With r²SCAN+rVV10, we obtain for BiCsTe4 (P4/nbm) a V/N of 38.3 Å³/atom.
With GGA-PBEsol, we obtain for EuLaO2S (P3m1) a calculated valence-to-conduction band gap ignoring the 4f bands, within the Hubbard-I approximation of 2.7 eV.
With r²SCAN, we obtain for Bi2YLi3 (P-3m1) a bulk elastic modulus of 42 GPa.
With r²SCAN+U, we obtain for Sr2CoRhO6 (P-1) an E_f of -1.95 eV/atom.
Calculations on Ni2BeGe (Fm-3m) with r²SCAN yield a calculated band gap Eg of 0.00 eV.
Calculations on Cs2KAlAs2 (Pccm) with r²SCAN+rVV10 yield a ρ_calc of 3.96 g/cm³, an energy relative to competing phases of -22 meV per atom and a cohesive energy per atom of 2.76 eV/atom.
With PET-MAD corrected by r²SCAN+U, by classical dynamics at 300 K, we obtain for orthorhombic perovskite CoYO3 a linear thermal expansion coefficient at 300 K from molecular dynamics with a DFT-corrected potential of 8.8 ppm/K.
With r²SCAN, we obtain for Ga12PtZr4 (Im-3m) a net spin moment of 0.00 μB per atom.